r2SCAN+rVV10 predicts that the reaction Ge-Se + HCl → Ge-Cl + H-Se of one molecule with one Ge-Se bond in amorphous GeSe (at one 2.4 Å bond picked as typical, with the attacked Ge bonded to 4 Se, and the leaving Se to 2 Ge at an angle of 98° to the bond) (remark: this method missed its lab check on reaction energies; a learned potential made the glass) has a reaction free energy (25 °C, 1 bar of each gas) of 1.29 eV, a reaction free energy (400 °C, 1 bar of each gas) of 1.84 eV and a reaction free energy (900 °C, 1 bar of each gas) of 2.54 eV.
r2SCAN+rVV10 gives the reaction Si-C + H2S → Si-SH + H-C of one molecule with one Si-C bond in amorphous SiOC (9 at.% C, no H, modeled as Si$_{42}$C$_{10}$O$_{64}$) (at one 1.89 Å bond picked as typical, with the attacked Si bonded to 2 O and 2 C, and the leaving C to 4 Si at angles of 82°, 112° and 120° to the bond) (remark: this method missed its lab check on reaction energies; the glass is a bond-switching model) a reaction free energy (25 °C, 1 bar of each gas) of 2.16 eV, a reaction free energy (400 °C, 1 bar of each gas) of 2.82 eV and a reaction free energy (900 °C, 1 bar of each gas) of 3.66 eV.
r2SCAN+rVV10 predicts that the reaction Nb-O + NH3 → Nb-NH2 + H-O of one molecule with one Nb-O bond in Nb$_2$O$_5$ in the amorphous state (at one 3.39 Å bond picked for a low transition state, with the attacked Nb bonded to 5 O, and the leaving O to 2 Nb at angles of 113° and 134° to the bond) (remark: this method missed its lab check on reaction energies; a learned potential made the glass; other bonds change too; the search is unsure in glasses with a metal; the attacked bond doesn't fully break; counted from a lower form of the glass) has a reaction free energy (25 °C, 1 bar of each gas) of 0.01 eV, a reaction free energy (400 °C, 1 bar of each gas) of 0.64 eV and a reaction free energy (900 °C, 1 bar of each gas) of 1.44 eV.
r2SCAN+rVV10 gives the reaction Al-N + HCl → Al-Cl + H-N of one molecule with one Al-N bond in Al$_3$O$_3$N in the amorphous state (at one 1.97 Å bond picked as typical, with the attacked Al bonded to 3 O and 2 N, and the leaving N to 4 Al at angles of 88°, 98° and 124° to the bond) (remark: this method missed its lab check on reaction energies; a learned potential made the glass; other bonds change too; the search is unsure in glasses with a metal; the molecule falls apart with no barrier) a reaction free energy (25 °C, 1 bar of each gas) of 2.63 eV, a reaction free energy (400 °C, 1 bar of each gas) of 3.25 eV and a reaction free energy (900 °C, 1 bar of each gas) of 4.06 eV.
r2SCAN+rVV10 gives the reaction B-O + HCl → B-Cl + H-O of one molecule with one B-O bond in borosilicate glass (Si$_{30}$B$_8$O$_{72}$ model, Si:B = 15:4) (at one 1.37 Å bond picked as typical, with the attacked B bonded to 3 O, and the leaving O to 1 B and 1 Si at an angle of 131° to the bond) (remark: this method missed its lab check on reaction energies; the glass is a bond-switching model) a reaction free energy (25 °C, 1 bar of each gas) of 1.06 eV, a reaction free energy (400 °C, 1 bar of each gas) of 1.62 eV and a reaction free energy (900 °C, 1 bar of each gas) of 2.34 eV.